Crystal; Space group; Theory; Result; measured
BaCu2Ge2O7; Pnma, orthorhombic; r²SCAN shifted to the HSE06 gap; "refractive index at long wavelengths 1.83; electronic permittivity 3.34; refractive index at 589 nm 1.87; birefringence at long wavelengths 0.155; birefringence at 589 nm 0.196; Abbe number 27"; -
Fr3Mg2H7; I4/mmm; r²SCAN shifted to the HSE06 gap; "refractive index at long wavelengths 1.93; electronic permittivity 3.72; refractive index at 589 nm 1.99; birefringence at long wavelengths 0.013; birefringence at 589 nm 0.016; Abbe number 20"; -
Rb2SrThO4; P2/m, monoclinic; r²SCAN shifted to the HSE06 gap; "refractive index at long wavelengths 1.80; electronic permittivity 3.25; refractive index at 589 nm 1.83; birefringence at long wavelengths 0.068; birefringence at 589 nm 0.073; Abbe number 39"; -
Rb2PtNp3O12; R-3m, rhombohedral; r²SCAN shifted to the HSE06 gap; "refractive index at long wavelengths 2.20; electronic permittivity 4.86; refractive index at 589 nm 2.34; birefringence at long wavelengths 0.087; birefringence at 589 nm 0.101; onset of direct absorption at 1 per μm 2.96 eV"; -
ordered Sr0.2Ca0.8Se; C2/m, monoclinic; r²SCAN+rVV10 shifted to the HSE06 gap; "refractive index at long wavelengths 2.23; electronic permittivity 4.98; refractive index at 589 nm 2.34; birefringence at long wavelengths 0.000; birefringence at 589 nm 0.001; Abbe number 16"; -
BiCdO2Cl; P21/m, monoclinic; r²SCAN+rVV10 shifted to the HSE06 gap; "refractive index at long wavelengths 2.09; electronic permittivity 4.39; refractive index at 589 nm 2.16; birefringence at long wavelengths 0.069; birefringence at 589 nm 0.075; Abbe number 24"; -
PbGe2I6; R-3m; r²SCAN+rVV10 shifted to the HSE06 gap; "refractive index at long wavelengths 2.68; electronic permittivity 7.19; refractive index at 589 nm 2.96; birefringence at long wavelengths 0.085; birefringence at 589 nm 0.142; onset of direct absorption at 1 per μm 2.83 eV"; -
C12H32N2O20P4Sn6; P-1, triclinic; r²SCAN+rVV10 shifted to the HSE06 gap; "refractive index at long wavelengths 1.76; electronic permittivity 3.11; refractive index at 589 nm 1.80; birefringence at long wavelengths 0.021; birefringence at 589 nm 0.028; Abbe number 29"; -
Na2Ni2TeO6; C2/m, monoclinic; r²SCAN+U shifted to the HSE06 gap; "refractive index at long wavelengths 1.82; electronic permittivity 3.32; refractive index at 589 nm 1.85; birefringence at long wavelengths 0.115; birefringence at 589 nm 0.127; Abbe number 37"; -
Ba3La2UN6; C2/m; r²SCAN shifted to the HSE06 gap; "refractive index at long wavelengths 2.72; electronic permittivity 7.41; refractive index at 589 nm 2.98; birefringence at long wavelengths 0.029; birefringence at 589 nm 0.101; onset of direct absorption at 1 per μm 1.57 eV"; -
V3O2F6; P-1, triclinic; r²SCAN+U shifted to the HSE06 gap; "refractive index at long wavelengths 1.99; electronic permittivity 3.96; refractive index at 589 nm 2.31; birefringence at long wavelengths 0.272; birefringence at 589 nm 0.664; onset of direct absorption at 1 per μm 2.25 eV"; -
Na2CaP4O12; P4/nbm, tetragonal; r²SCAN shifted to the HSE06 gap; "refractive index at long wavelengths 1.58; electronic permittivity 2.51; refractive index at 589 nm 1.59; birefringence at long wavelengths 0.014; birefringence at 589 nm 0.014; Abbe number 82"; -
SbF3; Ama2, orthorhombic; r²SCAN shifted to the HSE06 gap + SOC; "refractive index at long wavelengths 1.70; electronic permittivity 2.90; refractive index at 589 nm 1.73; birefringence at long wavelengths 0.065; birefringence at 589 nm 0.073; Abbe number 34"; refractive index 1.667 (at 589 nm, greatest principal value)
Li7CrN4; P42/nmc; r²SCAN shifted to the HSE06 gap; "refractive index at long wavelengths 2.20; electronic permittivity 4.84; refractive index at 589 nm 2.31; birefringence at long wavelengths 0.005; birefringence at 589 nm 0.033; onset of direct absorption at 1 per μm 2.70 eV"; -
CaMn2(P2O7)2; P1, triclinic; r²SCAN+U shifted to the HSE06 gap; "refractive index at long wavelengths 1.70; electronic permittivity 2.89; refractive index at 589 nm 1.74; birefringence at long wavelengths 0.154; birefringence at 589 nm 0.189; Abbe number 19"; -
KIn3S5; C2/m, monoclinic; r²SCAN shifted to the HSE06 gap; "refractive index at long wavelengths 2.44; electronic permittivity 5.95; refractive index at 589 nm 2.61; birefringence at long wavelengths 0.049; birefringence at 589 nm 0.055; onset of direct absorption at 1 per μm 2.76 eV"; -
NaHg2MnCl8; P-1, triclinic; r²SCAN+U+rVV10 shifted to the HSE06 gap; "refractive index at long wavelengths 1.97; electronic permittivity 3.89; refractive index at 589 nm 2.14; birefringence at long wavelengths 0.209; birefringence at 589 nm 0.272; onset of direct absorption at 1 per μm 2.15 eV"; -
beta-ThCl4; -; r²SCAN+rVV10 shifted to the HSE06 gap; "refractive index at long wavelengths 1.90; electronic permittivity 3.62; refractive index at 589 nm 1.94; birefringence at long wavelengths 0.031; birefringence at 589 nm 0.033; Abbe number 35"; -
Ba2PbTe3; Immm, orthorhombic; r²SCAN+rVV10 shifted to the HSE06 gap; "refractive index at long wavelengths 2.82; electronic permittivity 7.95; refractive index at 589 nm 3.55; birefringence at long wavelengths 0.219; birefringence at 589 nm 1.193; onset of direct absorption at 1 per μm 2.21 eV"; -
CaAl2SiO4(OH)4; I41/a, tetragonal; r²SCAN shifted to the HSE06 gap; "refractive index at long wavelengths 1.63; electronic permittivity 2.65; refractive index at 589 nm 1.64; birefringence at long wavelengths 0.022; birefringence at 589 nm 0.022; Abbe number 79"; -
YAgTe2O8; I-4; r²SCAN shifted to the HSE06 gap; "refractive index at long wavelengths 2.06; electronic permittivity 4.23; refractive index at 589 nm 2.15; birefringence at long wavelengths 0.064; birefringence at 589 nm 0.081; onset of direct absorption at 1 per μm 2.70 eV"; -
Ba3Cr2H12; P-3m1, trigonal; r²SCAN shifted to the HSE06 gap; "refractive index at long wavelengths 1.88; electronic permittivity 3.55; refractive index at 589 nm 1.93; birefringence at long wavelengths 0.011; birefringence at 589 nm 0.011; Abbe number 26"; -
CsHoIn2Br6; R3, rhombohedral; r²SCAN+rVV10 shifted to the HSE06 gap; "refractive index at long wavelengths 1.97; electronic permittivity 3.88; refractive index at 589 nm 2.06; birefringence at long wavelengths 0.030; birefringence at 589 nm 0.037; Abbe number 15"; -
C18H15Cl3PSb; P-1, triclinic; r²SCAN+rVV10 shifted to the HSE06 gap; "refractive index at long wavelengths 1.92; electronic permittivity 3.68; refractive index at 589 nm 1.99; birefringence at long wavelengths 0.078; birefringence at 589 nm 0.086; Abbe number 16"; -
Li8N2Po; I41md, tetragonal; r²SCAN shifted to the HSE06 gap; "refractive index at long wavelengths 2.41; electronic permittivity 5.82; refractive index at 589 nm 2.61; birefringence at long wavelengths 0.009; birefringence at 589 nm 0.018; Abbe number 8.4"; -
BaSiH6; R-3m, rhombohedral; r²SCAN shifted to the HSE06 gap; "refractive index at long wavelengths 1.98; electronic permittivity 3.93; refractive index at 589 nm 2.05; birefringence at long wavelengths 0.091; birefringence at 589 nm 0.103; Abbe number 22"; -
Tl2GaAlS4; I-4; r²SCAN+rVV10 shifted to the HSE06 gap; "refractive index at long wavelengths 2.51; electronic permittivity 6.29; refractive index at 589 nm 2.68; birefringence at long wavelengths 0.200; birefringence at 589 nm 0.233; Abbe number 12"; -
Lu3Mg2VS8; R-3m; r²SCAN shifted to the HSE06 gap; "refractive index at long wavelengths 2.28; electronic permittivity 5.18; refractive index at 589 nm 2.42; birefringence at long wavelengths 0.071; birefringence at 589 nm 0.157; onset of direct absorption at 1 per μm 2.36 eV"; -
Bi2NiTiO6; R3, rhombohedral; r²SCAN+U shifted to the HSE06 gap; "refractive index at long wavelengths 2.44; electronic permittivity 5.95; refractive index at 589 nm 2.55; birefringence at long wavelengths 0.090; birefringence at 589 nm 0.113; Abbe number 17"; -
Cs3UF7; Cm, monoclinic; r²SCAN+U shifted to the HSE06 gap; "refractive index at long wavelengths 1.49; electronic permittivity 2.21; refractive index at 589 nm 1.50; birefringence at long wavelengths 0.011; birefringence at 589 nm 0.011; Abbe number 75"; -
RbTl3Np2Se6; C2/m, monoclinic; r²SCAN+rVV10 shifted to the HSE06 gap; "refractive index at long wavelengths 2.81; electronic permittivity 7.90; refractive index at 589 nm 2.90; birefringence at long wavelengths 0.377; birefringence at 589 nm 0.272; onset of direct absorption at 1 per μm 1.28 eV"; -
Fr2Mg2Te3; C2/m; r²SCAN+rVV10 shifted to the HSE06 gap; "refractive index at long wavelengths 2.18; electronic permittivity 4.77; refractive index at 589 nm 2.33; birefringence at long wavelengths 0.024; birefringence at 589 nm 0.025; onset of direct absorption at 1 per μm 3.00 eV"; -